First-principles data

MACE-MPA-0 (machine-learned potential) predicts that the W-Fe-Co compound WFeCo₆ (space group P4/mmm) (remark: not the ground state) has an energy of formation of 0.0 eV/atom.

PBEsol+D3(BJ) predicts that Al₄Se₄BrClI₂ (space group P1) (remark: doubtful: it includes the strain energy of another functional's geometry) has an energy of formation of -1.0 eV/atom.